[G0W0@ωB97X-D3(BJ)//ωB97X-D3(BJ)] gaseous AsHBr2, name: dibromoarsine (remark: not checked against measurements): binding energy of occupied level 8, counted from the highest, with levels of like energy grouped = 24.2 eV, binding energy of occupied level 9, counted from the highest, with levels of like energy grouped = 25.2 eV